First-principles data

a-HfO2 with 6.7 F/nm², reaction Ru(tmm)(CO)3 → Ru(tmm)(CO)2* + CO (Ru(tmm)(CO)3 = tricarbonyl(trimethylenemethane)ruthenium) at a full inhibitor layer of aniline (bound by aniline → aniline*; 3.3 per nm²), 10 Pa gas pressure, 1.19 nm² cell
functional: transition-state theory on ωB97M-V//r2SCAN+rVV10
remark: not checked against measurements; from a constrained structure, not a true saddle; one patch of a glass that a learned potential made; the slab has a lower form; with estimated vibrations
k_B T² d ln k/dT for the reaction from the adsorbed state at 250 °C: 2.31 eV
log10 of the rate constant from the adsorbed state in s⁻¹ at 250 °C: -9.5
log k_b (base 10, backward reaction, s⁻¹) at 250 °C: 6.2
log10 γ (γ = reaction probability per collision) at 250 °C: -21.6

wurtzite ZnO(0001) surface hydroxylated with 5.6 OH/nm² at bridging sites, reaction MoO2Cl2 → MoO2Cl* + Cl* at a full inhibitor layer of (dimethylamino)trimethylsilane (bound by SiMe3(NMe2) + H* → SiC3H9* + C2H7N; 2.8 per nm²), 10 Pa gas pressure, 1.44 nm² cell
functional: transition-state theory on r2SCAN+rVV10
remark: not checked against measurements; from a constrained structure, not a true saddle; the polar slab has an unscreened field; the top may be a constrained point on the way into the layer; with estimated vibrations
k_B T² d ln k/dT for the reaction from the adsorbed state at 400 °C: 0.46 eV
log10 of the prefactor of the reaction from the adsorbed state in s⁻¹ at 400 °C: 11.2
log10 of the rate constant from the adsorbed state in s⁻¹ at 400 °C: 7.7
log10 of forward reaction events per site per second at 400 °C, disregarding the reverse reaction: -3.5

bare TiN(100) slab, reaction [C4H9S]* + CCTBA → [C4H9S]Co2(CO)5(C6H10)* + CO (CCTBA = dicobalt hexacarbonyl tert-butylacetylene) at a full inhibitor layer of butanethiol (bound by BuSH → C4H9S* + ½ H2; 5.6 per nm²), 10 Pa gas pressure, 1.78 nm² cell
functional: transition-state theory on optB88-vdW//r2SCAN+rVV10
remark: not checked against measurements; from a constrained structure, not a true saddle; its electronic state is in doubt; the reference layer relaxed to a lower form; with estimated vibrations
k_B T² d ln k/dT for the reaction from the adsorbed state at 250 °C: 6.29 eV
log10 of the rate constant from the adsorbed state in s⁻¹ at 250 °C: -47.7

pristine W(110), reaction ZrCp(NMe2)3 → C11H22N3Zr* + H* (by C-H scission; ZrCp(NMe2)3 = (cyclopentadienyl)tris(dimethylamido)zirconium) at a full inhibitor layer of butanethiol (bound by BuSH → C4H9S* + ½ H2; 6.1 per nm²), less one molecule per cell,, 10 Pa gas pressure, 1.48 nm² cell
functional: transition-state theory on optB88-vdW//r2SCAN+rVV10
remark: not checked against measurements; from a constrained structure, not a true saddle; the reference layer relaxed to a lower form; with estimated vibrations
k_B T² d ln k/dT for the reaction from the adsorbed state at 250 °C: 5.01 eV
log10 of the rate constant from the adsorbed state in s⁻¹ at 250 °C: -40.3
log10 γ (γ = reaction probability per collision) at 250 °C: -52.3

pristine Ru(0001), reaction Ru(EtCp)2 → C14H17Ru* + H* (by C-H scission; Ru(EtCp)2 = bis(ethylcyclopentadienyl)ruthenium) at a full inhibitor layer of acetone (bound by acetone → C3H5O* + ½ H2; 4.4 per nm²), less one molecule per cell,, 10 Pa gas pressure, 1.57 nm² cell
functional: transition-state theory on optB88-vdW//r2SCAN+rVV10
remark: not checked against measurements; an unconfirmed saddle; the inhibitors move aside, over an unknown barrier; with estimated vibrations
k_B T² d ln k/dT for the reaction from the adsorbed state at 250 °C: 0.70 eV
log10 of the rate constant from the adsorbed state in s⁻¹ at 250 °C: 6.1
log k_b (base 10, backward reaction, s⁻¹) at 250 °C: 9.7
log10 γ (γ = reaction probability per collision) at 250 °C: -0.3

pristine Pt(111), reaction MoCl5 → MoCl4* + Cl* at a full inhibitor layer of butylphosphonic acid (bound by BuPO3H2 → PC4H10O3* + ½ H2; 4.8 per nm²), less one molecule per cell,, 10 Pa gas pressure, 1.67 nm² cell
functional: transition-state theory on optB88-vdW//r2SCAN+rVV10
remark: not checked against measurements; the reference layer relaxed to a lower form; with estimated vibrations
k_B T² d ln k/dT for the reaction from the adsorbed state at 400 °C: 0.69 eV
log10 of the rate constant from the adsorbed state in s⁻¹ at 400 °C: 8.0
log k_b (base 10, backward reaction, s⁻¹) at 400 °C: 7.5
log10 of forward reaction events per site per second at 400 °C, disregarding the reverse reaction: 4.1

amorphous SiO2 with 4.1 OH per nm², reaction O-H* + Hf(NMe2)4 → O-Hf(NMe2)3* + HNMe2 (Hf(NMe2)4 = tetrakis(dimethylamido)hafnium) at a full inhibitor layer of (dimethylamino)dimethyl(octyl)silane (bound by SiMe2(nOct)(NMe2) + H* → SiC10H23* + C2H7N; 2.8 per nm²), 1.45 nm² cell, gas at 10 Pa
functional: transition-state theory on r2SCAN+rVV10
remark: not checked against measurements; a higher saddle may lie on the way; an unconfirmed saddle; one patch of a glass that a learned potential made; the slab has a lower form; with estimated vibrations
k_B T² d ln k/dT for the reaction from the adsorbed state at 250 °C: 2.76 eV
log10 of the prefactor of the reaction from the adsorbed state in s⁻¹ at 250 °C: 9.9
log10 of the rate constant from the adsorbed state in s⁻¹ at 250 °C: -16.6
log10 γ (γ = reaction probability per collision) at 250 °C: -27.0

amorphous Si3N4 with 4.3 NH2 and 4.3 NH per nm², carrying the product of N-H* + MoCp2H2 → N-MoH2(C5H5)* + CpH, reaction MoH2(C5H5)* + H2 → MoH3(C5H5)* + H* (with that H on an atom that held the fragment), 1.16 nm² cell, gas at 10 Pa
functional: transition-state theory on HSE06-D3(BJ)//r2SCAN+rVV10
remark: not checked against measurements; includes a rearrangement of the surface; its edge-sharing tetrahedra may be unusually reactive; one patch of a glass that a learned potential made; the slab has a lower form
k_B T² d ln k/dT for the reaction from the adsorbed state at 250 °C: 0.69 eV
log10 of the rate constant from the adsorbed state in s⁻¹ at 250 °C: 6.5
log10 of forward reaction events per site per second at 250 °C, disregarding the reverse reaction: -3.1

hydroxylated monoclinic ZrO2(-111), with 4.5 bridging OH per nm², carrying the product of Ru(C6H6)(chd) → Ru(C6H6)* + chd, reaction Ru(C6H6)* + H2 → RuH(C6H6·H)*, 1.33 nm² cell, gas at 10 Pa
functional: transition-state theory on ωB97M-V//r2SCAN+rVV10
remark: not checked against measurements; a lower path may exist; with estimated vibrations
k_B T² d ln k/dT for the reaction from the adsorbed state at 250 °C: 0.50 eV
log10 of the rate constant from the adsorbed state in s⁻¹ at 250 °C: 7.1
log10 of forward reaction events per site per second at 250 °C, disregarding the reverse reaction: -0.8

amorphous Al2O3 surface with an OH density of 7.2 nm⁻², reaction O-H* + InMe3 → O-InMe2* + CH4 (InMe3 = trimethylindium) at a full inhibitor layer of aniline (bound by aniline + OH* → C6H6N* + H2O; 4.5 per nm²), less one molecule per cell,, 10 Pa gas pressure, 1.11 nm² cell
functional: transition-state theory on ωB97M-V//r2SCAN+rVV10
remark: not checked against measurements; one patch of a glass that a learned potential made; the slab has a lower form; with estimated vibrations
k_B T² d ln k/dT for the reaction from the adsorbed state at 250 °C: 1.44 eV
log10 of the rate constant from the adsorbed state in s⁻¹ at 250 °C: -0.7
log k_b (base 10, backward reaction, s⁻¹) at 250 °C: -5.4
log10 γ (γ = reaction probability per collision) at 250 °C: -9.6

bare Cu(111), reaction AlCl3 → AlCl2* + Cl* at a full inhibitor layer of aniline (bound by aniline → C6H6N* + ½ H2; 5.4 per nm²), 1.48 nm² cell, gas at 10 Pa
functional: transition-state theory on optB88-vdW//r2SCAN+rVV10
remark: not checked against measurements; an inhibitor lifts off the surface, over an unknown barrier; from a constrained structure, not a true saddle; includes a rearrangement of the surface; the top may be a constrained point on the way into the layer; with estimated vibrations
k_B T² d ln k/dT for the reaction from the adsorbed state at 250 °C: 0.65 eV
log10 of the rate constant from the adsorbed state in s⁻¹ at 250 °C: 7.2
log k_b (base 10, backward reaction, s⁻¹) at 250 °C: 8.9
log10 of forward reaction events per site per second at 250 °C, disregarding the reverse reaction: 2.0

Mo(110), with half a layer of O in threefold hollows (2×1), reaction Ru(EtCp)2 → C14H17Ru* + H* (by C-H scission, on the surface's metal atoms; Ru(EtCp)2 = bis(ethylcyclopentadienyl)ruthenium) at a full inhibitor layer of (dimethylamino)trimethylsilane (bound by SiMe3(NMe2) → SiC3H9* + C2H6N*; 1.1 per nm²), less one molecule per cell,, 1.82 nm² cell, gas at 10 Pa
functional: transition-state theory on optB88-vdW//r2SCAN+rVV10
remark: not checked against measurements; with estimated vibrations
k_B T² d ln k/dT for the reaction from the adsorbed state at 250 °C: 0.82 eV
log10 of the rate constant from the adsorbed state in s⁻¹ at 250 °C: 5.5
log k_b (base 10, backward reaction, s⁻¹) at 250 °C: 6.2
log10 γ (γ = reaction probability per collision) at 250 °C: -1.4

H-passivated Ge(100)-2×1 with each dimer atom bonded to one H, reaction Ge-H* + MoOCl4 → Ge-Cl* + MoHOCl3, 10 Pa gas pressure, 1.28 nm² cell
functional: transition-state theory on optB88-vdW//r2SCAN+rVV10
remark: r2SCAN+rVV10 missed its lab check on sticking probabilities; an electron probably moves on adsorption
k_B T² d ln k/dT for the reaction from the adsorbed state at 250 °C: 0.79 eV
log10 of the rate constant from the adsorbed state in s⁻¹ at 250 °C: 4.5

bare TiC(100) slab, reaction RuCp2 → C10H9Ru* + H* (by C-H scission; RuCp2 = bis(cyclopentadienyl)ruthenium), 10 Pa gas pressure, 1.21 nm² cell
functional: transition-state theory on r2SCAN+rVV10
remark: this method missed its lab check on sticking probabilities
k_B T² d ln k/dT for the reaction from the adsorbed state at 250 °C: 0.83 eV
log10 of the prefactor of the reaction from the adsorbed state in s⁻¹ at 250 °C: 12.2
log10 of the rate constant from the adsorbed state in s⁻¹ at 250 °C: 4.2
log k_b (base 10, backward reaction, s⁻¹) at 250 °C: -3.1
log10 of forward reaction events per site per second at 250 °C, disregarding the reverse reaction: -2.0

amorphous WO3 with 4.1 OH per nm² (a model of tungsten's native oxide), reaction C2H5O* + H2O → EtOH + OH* at a full inhibitor layer of ethanol (bound by EtOH + OH* → C2H5O* + H2O; 3.4 per nm²), 1.46 nm² cell, gas at 10 Pa
functional: transition-state theory on r2SCAN+rVV10
remark: this method missed its lab check on layers' densities and losses; a lower path may exist; one patch of a glass that a learned potential made
k_B T² d ln k/dT for the reaction from the adsorbed state at 250 °C: 1.40 eV
log10 of the prefactor of the reaction from the adsorbed state in s⁻¹ at 250 °C: 15.1
log10 of the rate constant from the adsorbed state in s⁻¹ at 250 °C: 1.6
log k_b (base 10, backward reaction, s⁻¹) at 250 °C: 9.8
log10 γ (γ = reaction probability per collision) at 250 °C: -9.9

Si(100)-(2×1), with one OH and one H on each dimer, and every OH on the same side of the row, reaction Ru(tmm)(CO)3 → Ru(tmm)(CO)2* + CO (Ru(tmm)(CO)3 = tricarbonyl(trimethylenemethane)ruthenium) at a full inhibitor layer of (dimethylamino)trimethylsilane (bound by SiMe3(NMe2) + H* → SiC3H9* + C2H7N; 3.4 per nm²), less one molecule per cell,, 1.18 nm² cell, gas at 10 Pa
functional: transition-state theory on rev-vdW-DF2//r2SCAN+rVV10
remark: not checked against measurements; from a constrained structure, not a true saddle; with estimated vibrations
k_B T² d ln k/dT for the reaction from the adsorbed state at 250 °C: 2.04 eV
log10 of the rate constant from the adsorbed state in s⁻¹ at 250 °C: -6.4
log k_b (base 10, backward reaction, s⁻¹) at 250 °C: 11.1
log10 γ (γ = reaction probability per collision) at 250 °C: -18.3

model of the native oxide film on cobalt, wurtzite CoO(0001) with bridging OH at a surface density of 5.7 nm⁻², reaction O-H* + HfCp2Me2 → O-Hf(C5H5)2Me* + CH4 (HfCp2Me2 = bis(cyclopentadienyl)dimethylhafnium), 10 Pa gas pressure, 1.40 nm² cell
functional: transition-state theory on rev-vdW-DF2//r2SCAN+rVV10
remark: this method missed its lab check on sticking probabilities; an approximate top, which may be no true saddle; the saddle covers only part of the step; this method nearly closes the oxide's gap
k_B T² d ln k/dT for the reaction from the adsorbed state at 250 °C: 0.39 eV
log10 of the rate constant from the adsorbed state in s⁻¹ at 250 °C: 7.7
log k_b (base 10, backward reaction, s⁻¹) at 250 °C: -6.1
log10 γ (γ = reaction probability per collision) at 250 °C: -4.8

bare Co(0001), reaction CoCp(CO)2 → Co(C5H5)(CO)* + CO* (CoCp(CO)2 = dicarbonyl(cyclopentadienyl)cobalt) at a full inhibitor layer of acetylacetone (enol) (bound by Hacac → C5H7O2* + ½ H2; 2.7 per nm²), less one molecule per cell,, 1.47 nm² cell, gas at 10 Pa
functional: transition-state theory on rev-vdW-DF2//r2SCAN+rVV10
remark: not checked against measurements; from a constrained structure, not a true saddle; with estimated vibrations
k_B T² d ln k/dT for the reaction from the adsorbed state at 250 °C: 0.41 eV
log10 of the rate constant from the adsorbed state in s⁻¹ at 250 °C: 9.1
log10 of forward reaction events per site per second at 250 °C, disregarding the reverse reaction: 4.2